| Crystal | Case | Theory | Atomic-sphere magnetic moment of the SiH3 group at t = 118.01 fs [μB] | Atomic-sphere magnetic moment of the SiH3 group at t = 131.8 fs [μB] |
|---|---|---|---|---|
| H-capped Si(110) (one H per top Si) after extra H uptake of 9.6 per nm² | recoil ejection of SiH3 from the surface, individual trajectory after a 8.292 eV surface-normal kick toward the vacuum on SiH3 as a whole, linked to the slab by 1 Si–Si bond, its Si located 2.44 Å below the uppermost atom, 1.25 nm² cell at 0 K | r²SCAN molecular dynamics | 0.28 | 0.30 |